Computed values

Formula; Symmetry; Theory; Remark; Energy of mixing from BaPbHf2O6 and BaPbZr2O6 in the Imm2 structure [meV/atom]
BaPbHfZrO6; Cm; DFT (r2SCAN); doubtful: the cell and its end members may not have kept one structure; -0.002